* amorphous HfO2 with 6.7 OH per 100 Å² of surface, reaction O-H* + Ru(tmm)(CO)3 → O-Ru(CO)3(tmm·H)* (Ru(tmm)(CO)3 = tricarbonyl(trimethylenemethane)ruthenium) at a full inhibitor layer of ethanol (bound by EtOH + OH* → C2H5O* + H2O; 5.9 per nm²), less one molecule per cell,, 1.19 nm² slab cell, gas phase at 10 Pa: transition-state theory on HSE06-D3(BJ)//r2SCAN+rVV10 (remark: not checked against measurements; from a constrained structure, not a true saddle; one patch of a glass that a learned potential made; the product can fall back, so it assumes a further step that takes 1 s; with estimated vibrations) log10 of the net rate per site in s⁻¹, ignoring competing reactions (150 °C) -31.3, log10 of the net rate per site in s⁻¹, ignoring competing reactions (250 °C) -28.1, log10 of the net rate per site in s⁻¹, ignoring competing reactions (350 °C) -25.9
* fluorosilicate glass (SiOF) with 7% F (modelled as Si36F8O68), reaction Si-F + HCl → Si-Cl + HF of one molecule with one Si-F bond, at one 1.58 Å bond picked for a low transition state, with the attacked Si bonded to F at 1.58, O at 1.60, O at 1.61 and O at 1.61 Å, and the leaving F to 1 Si, at the transition state: r2SCAN+rVV10 (remark: the glass is a bond-switching model) Bader charge of the attacked Si 3.21 e, Bader charge of the leaving F -0.79 e, Bader charge of the molecule's Cl -0.59 e, Bader charge of the transferred H 0.58 e
* CsCl-type RhAl Σ3 (22-1)/(001)[1-10] asymmetric tilt boundary: r2SCAN + Landauer transport (remark: this method missed its lab check on pure metals' clean boundaries) specific resistance 3.84 fΩ m², mean electron reflection probability (incident from the (22-1) grain) 60.9 %, mean electron reflection probability (incident from the (001) grain) 65.1 %, Landauer conductance per area 0.1642 ×10¹⁵ S/m²
* the reaction Hf(N(CH3)2)(NH3)* → Hf(NH3)* + N(CH3)2* on Hf/N-terminated HfN(100): r2SCAN+rVV10//rev-vdW-DF2 (remark: this method puts whole depositions too far uphill; the program warned about an electronic state) reaction energy (each species adsorbed separately) 0.82 eV
* one Ti atom on free-standing pristine graphene, at 2% biaxial tension: r2SCAN+rVV10 (remark: this method missed its lab check) binding energy (at its deepest site, against the free atom, positive if bound) 1.71 eV, energy relative to the free atom (at the transition state for passing through) 4.74 eV, energy relative to bulk Ti (at its deepest site) 3.16 eV, energy relative to bulk Ti (at the transition state for passing through) 9.61 eV
* conversion of [ReO3F(H2O)2] to [ReO3F(OH)]⁻ in water by H⁺ dissociation coupled with H2O elimination: DLPNO-CCSD(T)/CBS//B3LYP-D4 plus ωB97M-V/SMD solvation with no outer waters and a literature proton hydration energy (remark: the same calculation in ωB97M-V/SMD missed its lab check; the method's mean absolute error on like measurements is 4.4 log units) pKa at 25 °C 0.9
* solid Zr(C15H39N4Si3)(NHtBu) (C15H39N4Si3 has SMILES C[Si](C)(C)[N-]CCN(CC[N-][Si](C)(C)C)CC[N-][Si](C)(C)C), molecular crystal, space group Cc, 2 formula units per primitive cell, an ordered model of a disordered crystal: r2SCAN+rVV10//rev-vdW-DF2 (remark: the same calculation in rev-vdW-DF2 missed its lab check on differences between like compounds) static sublimation energy (no vibrations) 138.0 kJ/mol, sublimation enthalpy at 298 K (estimated as the static energy minus 2RT) 133.1 kJ/mol
* gaseous SeH(NEtMe), name: (ethylmethylamido)hydridoselenium: binary-encounter-Bethe (BEB) theory on Hartree-Fock orbitals with an ωB97M-V threshold (remark: not checked against measurements) peak total electron-impact ionization cross section 14.6 Å², electron energy at the peak of the ionization cross section 71 eV
* amorphous In-Ga-Zn oxide (In:Ga:Zn = 2:1:1), Zn atom (bonded to 4 O; 3.49 Å from the defect) at an O vacancy (charge 0; the missing O was bonded to 1 In, 1 Ga and 1 Zn; nearest metals Zn at 1.5 Å, Ga at 1.7 Å, In at 2.1 Å, Ga at 2.9 Å and Zn at 3.5 Å): HSE06 on r2SCAN geometries (remark: such values missed their lab check; a learned potential made the glass) quadrupole coupling C_Q of ⁶⁷Zn 23.0 MHz
* bare Cu(111), reaction Ta(NMe2)5 → Ta(NMe2)4* + NMe2* (Ta(NMe2)5 = pentakis(dimethylamido)tantalum), 0.88 nm² cell: RPBE//r2SCAN+rVV10 (remark: r2SCAN+rVV10 missed its lab check on barriers; crowded by its periodic images) activation barrier (from the adsorbed state) 2.60 eV, transition-state energy (relative to the separated reactants) 3.33 eV
* isolated Cu adatom on the bare InAs(110) surface: transition-state theory on HSE06//r2SCAN+rVV10 with r2SCAN+rVV10's prefactor (remark: the same calculation in r2SCAN+rVV10 missed its lab check on barriers; the adatom is metastable, as it's lower once it enters or rearranges the surface) rate per path of hopping in the second easiest direction (25 °C) 0.89 s⁻¹, rate per path of hopping in the second easiest direction (100 °C) 270 s⁻¹, rate per path of hopping in the second easiest direction (250 °C) 170000 s⁻¹, rate per path of hopping in the second easiest direction (400 °C) 6.4e+06 s⁻¹
* an isolated pair of neutral Ga and In atoms, lowest electronic state found, head-on collision, by centre-of-mass energy: scalar-relativistic CCSD(T) (remark: not checked against measurements) distance of closest approach (at 1 eV) 2.005 Å, distance of closest approach (at 3 eV) 1.863 Å, distance of closest approach (at 10 eV) 1.631 Å, distance of closest approach (at 30 eV) 1.383 Å, distance of closest approach (at 100 eV) 1.116 Å, distance of closest approach (at 300 eV) 0.884 Å